a substrate-free ZrO2 film with a thickness of 8 cation layers, cut parallel to the (010) plane of the polar Pca21 crystal (polar axis [001], no adsorbates) was studied in r2SCAN+rVV10 (remark: this method missed its lab check), where its interlayer relaxation between cation layers 1 and 2 relative to the bulk (numbered from the surface, averaged over both faces) equals -3.5 %, its interlayer relaxation between cation layers 2 and 3 relative to the bulk (numbered from the surface, averaged over both faces) equals 0.3 %, its interlayer relaxation between cation layers 3 and 4 relative to the bulk (numbered from the surface, averaged over both faces) equals -0.5 % and its interlayer relaxation between cation layers 4 and 5 relative to the bulk (numbered from the surface, averaged over both faces) equals 0.1 %.

Within r2SCAN+rVV10, a free-standing HfO2 slab (parent phase: monoclinic P21/c, orientation: (101), cation layers: 8) (2 H2O(ads) per side per cell, cell area 41 Å²) (remark: not checked against measurements) is found to have an interlayer relaxation between cation layers 1 and 2 relative to the bulk (numbered from the surface, averaged over both faces) of -5.9 %, an interlayer relaxation between cation layers 2 and 3 relative to the bulk (numbered from the surface, averaged over both faces) of 3.8 %, an interlayer relaxation between cation layers 3 and 4 relative to the bulk (numbered from the surface, averaged over both faces) of -1.0 % and an interlayer relaxation between cation layers 4 and 5 relative to the bulk (numbered from the surface, averaged over both faces) of 2.2 %.

a free-standing (001) film of 7 cation layers cut from monoclinic (P21/c) Hf0.5Zr0.5O2 (Hf and Zr in alternate planes, bare) was studied in r2SCAN+rVV10 (remark: this method missed its lab check), where its cation layer 1–2 spacing change vs. bulk (layer 1 on the higher-E_vac side) equals 1.6 %, its cation layer 2–3 spacing change vs. bulk (layer 1 on the higher-E_vac side) equals 1.3 %, its cation layer 3–4 spacing change vs. bulk (layer 1 on the higher-E_vac side) equals 0.9 %, its cation layer 4–5 spacing change vs. bulk (layer 1 on the higher-E_vac side) equals 1.0 %, its cation layer 5–6 spacing change vs. bulk (layer 1 on the higher-E_vac side) equals 1.3 % and its cation layer 6–7 spacing change vs. bulk (layer 1 on the higher-E_vac side) equals 1.6 %.